Task: estimate the HSE result for a germanium–hydrogen defect pair (Ge_Si–H_i) in 4H-SiC (4H polytype, charge 0, spin 1/2, on the quasi-cubic site of Si, about Cs symmetry, nucleus: C with 4 Si at 1.88 to 1.90 Å, 2.3 Å from the atom with the most spin) (remark: this charge is never the stable one).
Answer: ¹³C isotropic hyperfine parameter a_iso 17.2 MHz, anisotropic ¹³C HFC A_aniso (A∥ = A_iso + 2A_aniso) 4.70 MHz, Voronoi spin population of the atom 0.041 electrons, integrated s spin density inside the atomic PAW sphere 0.003 electrons and p-projected spin magnetization within the atom's PAW sphere 0.022 electrons